Computed values

diamond cubic Si [Fd-3m], Te on Si's site, charge +2 / r²SCAN (remark: such values missed their lab check; one k-point can split like atoms by about 0.3 eV; the frozen core may make Si's shifts 10 to 20% too large) / Si 2p core-electron binding energy shift ΔCEBE referenced to defect-free bulk (initial-state model, mean of 4 atoms at a distance of 2.6 Å from the defect centre): 1.33 eV / Si 2p core-electron binding energy shift ΔCEBE referenced to defect-free bulk (initial-state model, mean of 12 atoms at a distance of 3.9 Å from the defect centre): 0.63 eV
4H-carborundum [P6_3mc, No. 186], (v_C–v_C) defect complex, 4H polytype, charge -2, on the C site with 4 Si at 1.89 Å / r²SCAN (remark: such values missed their lab check; the frozen core may make Si's shifts 10 to 20% too large) / initial-state Si 2p core-level binding energy shift relative to the pristine crystal for an atom 3.3 Å from the defect center: -0.99 eV
beta-Si3N4 [P63/m], Se on N's site, charge +1, on the N site with 3 Si at 1.73 to 1.74 Å / r²SCAN (remark: such values missed their lab check; the frozen core may make Si's shifts 10 to 20% too large) / Si 2p core-electron binding energy shift ΔCEBE referenced to defect-free bulk (initial-state model, mean of 2 atoms at a distance of 2.2 Å from the defect centre): 0.55 eV / initial-state Si 2p core-level binding energy shift relative to the pristine crystal for an atom 2.3 Å from the defect center: 1.07 eV / initial-state Si 2p core-level binding energy shift relative to the pristine crystal for an atom 3.1 Å from the defect center: 0.63 eV / Si 2p core-electron binding energy shift ΔCEBE referenced to defect-free bulk (initial-state model, mean of 2 atoms at a distance of 3.3 Å from the defect centre): 0.60 eV / initial-state Si 2p core-level binding energy shift relative to the pristine crystal for an atom 4.6 Å from the defect center: 0.62 eV / Si 2p core-electron binding energy shift ΔCEBE referenced to defect-free bulk (initial-state model, mean of 2 atoms at a distance of 5.2 Å from the defect centre): 0.69 eV